Calculated properties

Crystal & Symmetry & System & Theory & Remark & CBM effective mass [m₀] & experiment \\
\hline
C$_{4}$H$_{3}$F$_{2}$N & No. 61 & - & r2SCAN+D3(BJ) & - & 0.66 & - \\
TaLaBa$_{2}$O$_{6}$ & No. 148 & -0.5% biaxial strain in the (11-20) plane & DFT (r2SCAN) & doubtful: the cells may differ in a second way, such as a distortion that only some of them made, so their differences needn't come from the stated change & 0.77 & - \\
LaNbO4 & I41/amd & - & DFT (PBEsol) & - & 1.10 & - \\
AlGa$_{4}$P$_{5}$ & No. 160 & - & DFT (PBEsol) & - & 0.38 & - \\
AlAuSe$_{2}$ & No. 122 & - & mBEEF & - & 0.10 & - \\
ZrY$_{2}$CaO$_{6}$ & No. 146 & +4.5% shear strain between [0001] and [11-20] & DFT (r2SCAN) & doubtful & 0.74 & - \\
H$_{2}$CdF$_{4}$ & No. 12 & at 5 GPa & DFT (PBEsol) & - & 0.47 & - \\
strontium pyrotantalate & No. 63 & - & DFT (r2SCAN) & - & 0.74 & - \\
AlLiSiGeO$_{6}$ & No. 3 & -0.5% biaxial strain in the (010) plane & TASK & - & 0.61 & - \\
Ta$_{4}$GaIn$_{3}$O$_{16}$ & No. 5 & on the lattice of In3GaV4O16 & LDA+U & - & 1.04 & - \\
C2Cl4N3P & Cmcm & - & r2SCAN+D3(BJ) & doubtful & 4.38 & - \\
Mg$_{4}$Cd$_{2}$S$_{5}$Se & No. 156 & +1.5% shear strain between [11-20] and [0001] & hybrid DFT (HSE06) & - & 0.26 & - \\
Y$_{2}$H$_{2}$BrI$_{3}$ & No. 187 & P3m1 order with 15% unlike pairs & r2SCAN+D3(BJ) & doubtful & 0.85 & - \\
AlAgIBr$_{3}$ & No. 1 & - & hybrid DFT (HSE06) & - & 0.39 & - \\
SbAs3Se6 & P21/m & +0.8% uniaxial strain along [100] & r2SCAN+D3(BJ) & - & 0.24 & - \\
strontium indate & No. 139 & - & DFT (LDA) & - & 0.22 & - \\
wurtzite zinc telluride & - & +2% uniaxial strain along [11-20] & AM05 & - & 0.09 & unstrained ZnTe (F-43m): electron mass 0.12 m_e (weighted average over directions) \\
ZnMgSe$_{2}$ & No. 26 & - & DFT (PBEsol) & - & 0.14 & - \\
Ge$_{3}$Si & No. 12 & +1% uniaxial strain along [100] & DFT (r2SCAN) & doubtful & 0.15 & - \\
C$_{12}$H$_{12}$CrO$_{6}$ & No. 146 & at 0.5 GPa & HSE06+D3(BJ) & doubtful: the result may have an error that comes from the set-up or the analysis & 4.11 & - \\
scandium niobate & No. 15 & - & DFT (r2SCAN) & - & 1.52 & - \\
In$_{2}$BiLaO$_{6}$ & No. 31 & - & DFT (r2SCAN) & - & 0.97 & - \\
Ag2AlInS2Te2 & C2 & - & DFT (PBEsol) & - & 0.10 & - \\
Cs2SrTe2 & Ibam & - & hybrid DFT (HSE06) & - & 0.30 & - \\